* W<sub>3</sub>Mo [P2/m], +1.5% strain along the [100] axis, no transverse cell relaxation: DFT-PBEsol mean density of states in a window of roughly ±0.2 eV centred on E<sub>F</sub> 0.494 states/eV per atom, uniaxial stress (+ tensile, − compressive) 7.106 GPa